Computed values

| Compound | Symmetry | System | Functional | Local magnetic moment on Si [Bohr magnetons] | V_rel [Å^3] | Nearest Si–B separation [Å] | Nearest Si–Zr separation [Å] |
|---|---|---|---|---|---|---|---|
| hexagonal ZrB2 | P6/mmm | added Si atom, in a B site, the original B pushed off it | r²SCAN | 0 | 21.4 | 2.02 | 2.62 |